First-principles data

Formula  Space group  System  Theory  Result  experiment
Hf2Zr2NbC3N2  No. 44  (100) in-plane biaxial strain of -1.5%  PET-OMat-S (machine-learned potential)  volume per atom 11.9 Å3/atom  -
SnO2 (stannic oxide)  No. 152  -  HSEsol  calculated band-gap energy 3.28 eV  SnO2 (rutile, P42/mnm): band gap 3.5 eV